Simulation summary

When LiAg in R-3m (2 + 2 superlattice) is calculated with PBEsol, the theoretical band gap is 0.00 eV.